m-ZrO2, scandium dopant on a zirconium site paired with an aluminum dopant on a zirconium site, charge -1, spin 1/2, about C1 symmetry, nucleus: Zr with 7 O at 2.05 to 2.30 Å, 4.76 Å from the atom with the most spin; HSE06 (remark: this charge is never the stable one; the isotropic part lacks core polarization); ⁹¹Zr anisotropic hyperfine coupling constant b (A∥ = a + 2b) -0.46 MHz